Simulation summary

According to r2SCAN on r2SCAN+rVV10 geometries, a free-standing (101) slab of polar orthorhombic (Pca21) Hf0.5Zr0.5O2 with 8 cation layers (polar c axis, alternating Hf/Zr planes, 2 × (O → 2 F) per 37 Å² surface cell on each side) (remark: not checked against measurements; includes the effect of the field from its faces' net charge; the bare film is only metastable; it may have no barrier to the lower form; only metastable) has an E_sub per substitution of 2 F for one O on the pristine slab, using HF and producing H2O (negative when energetically favoured) of -2.672 eV.